Calculated properties

crystal & space group & case & functional & remark & substitution energy [eV] \\
\hline
Cs2NaLi3As2 & Pm & K substituting for Na, 1 in 4 & HSE06 hybrid DFT & - & 0.50 \\
LaFeSn₃ & I4mm & iron-site nickel (Ni_Fe), 1 out of 5 & PET-OMat-S (machine-learned potential) & - & -0.74 \\
L12 TiPt₃ & - & titanium-site indium (In_Ti), 1 out of 8 & MACE-MPA-0 (machine-learned potential) & - & 1.45 \\
D022 TiAl₃ & I4/mmm & aluminum-site zirconium (Zr_Al) (site 1 of 2), 1 out of 27 & r²SCAN+SOC & - & 0.48 \\
Mn₂Ga₅ & P4/mbm & manganese-site titanium (Ti_Mn), 1 out of 12 & DFT (PBEsol) & - & -0.71 \\
Sc₅S₆ & C2/m & scandium-site molybdenum (Mo_Sc) (site 3 of 3), 1 out of 15 & r2SCAN meta-GGA & - & 4.22 \\
ordered PbS₀.₅Se₀.₅ & P4mm & sulfur-site chlorine (Cl_S), 1 out of 8 & optB88-vdW & doubtful: it includes the strain energy of another functional's geometry & -0.72 \\
LiSrBi & Pnma & Ca substituting for Sr, 1 in 8 & DFT (PBEsol) & - & 0.14 \\